First-principles data

Calculations on FrAgCu2Cl4 (space group I222) with r2SCAN+rVV10 yield a volume per atom of 28.6 Å3/atom.
With r2SCAN+U, we obtain for OsMnSb2O6 (space group P21/c) an average Bader charge of Mn of 1.56 e, an average Bader charge of Os of 1.94 e, an average Bader charge of Sb of 1.94 e and an average Bader charge of O of -1.23 e.
Calculations on C10H9ClO2 (space group P-1) with r2SCAN+rVV10 yield a stiffness coefficient c45 of -1.4 GPa, a stiffness coefficient c46 of 4.0 GPa and a stiffness coefficient c56 of -5.9 GPa.
Calculations on IrSiS (space group P21/c) with r2SCAN yield a mean Bader atomic volume of iridium of 20.7 Å3, a mean Bader atomic volume of silicon of 8.8 Å3 and a mean Bader atomic volume of sulfur of 18.4 Å3.
Calculations on C11H7NO2 (space group P-1) with HSE06 yield a calculated band gap of 2.72 eV.
With r2SCAN, we obtain for LaPd6Sb4 (space group P-6m2) a maximum ρλ over the transport axes of 28.3 ×10⁻¹⁶ Ω m².
Calculations on VW3Mo6 (space group P21/m) with r2SCAN yield a maximum ρλ over the transport axes of 8.60 ×10⁻¹⁶ Ω m².
With r2SCAN, we obtain for InNb4C2S (space group P-6m2) a stiffness coefficient c11 of 305 GPa, a stiffness coefficient c12 of 83.8 GPa, a stiffness coefficient c13 of 138 GPa, a stiffness coefficient c33 of 298 GPa and a stiffness coefficient c44 of 119 GPa.
With r2SCAN, we obtain for Sr2CuZn3Sn4 (space group P-4m2) a principal EFG component Vzz at the Sr site of 1.82 ×10²¹ V/m², a Sr quadrupolar asymmetry parameter ηQ of 0.63, a magnitude of CQ(Sr) of 13.4 MHz, a highest Sr NQR frequency of 2.17 MHz, a principal EFG component Vzz at the Cu site of -1.39 ×10²¹ V/m² and a Cu quadrupolar asymmetry parameter ηQ of 0.00.
Calculations on Al5Ag6 (space group P-1) with r2SCAN yield a partial DOS of Ag 4d states at EF per eV and Ag atom of 0.057 and a partial DOS of Al 3p states at EF per eV and Al atom of 0.28.
Calculations on MnPd9Ag2 (space group P4/mmm) with r2SCAN yield a partial DOS of Mn 3d states at EF per eV and Mn atom of 0.12, a partial DOS of Pd 4d states at EF per eV and Pd atom of 0.97 and a partial DOS of Ag 4d states at EF per eV and Ag atom of 0.070.
Calculations on Sc6PdSi2 (space group P-62m) with r2SCAN yield a principal EFG component Vzz at the Pd site of 12.4 ×10²¹ V/m², a Pd quadrupolar asymmetry parameter ηQ of 0.00, a magnitude of CQ(Pd) of 198 MHz, a highest Pd NQR frequency of 59.4 MHz, a principal EFG component Vzz at the Si site of 1.55 ×10²¹ V/m² and a Si quadrupolar asymmetry parameter ηQ of 0.00.
With r2SCAN, we obtain for Zn12Au6Mn (space group R-3) a Fermi-level DOS including spin-orbit effects of 0.24 per eV per atom.
With r2SCAN, we obtain for Co3CrZr2 (space group R-3m) a C_abs/V of a small sphere in water (400–700 nm) of 11 μm²/μm³ and a C_abs/V of a small sphere in water (700–1350 nm) of 3.6 μm²/μm³.
Calculations on KTl2Ni2F7 (space group I4/mmm) with r2SCAN+U yield a distance to the convex hull of 0.0 meV per atom, a crystallographic density Dx of 6.46 g/cm^3 and a ΔEf with SOC of -2.311 eV per atom.
With r2SCAN+U, we obtain for Ni2Na2B12O21 (space group C2/c) an E_f of -2.52 eV per atom.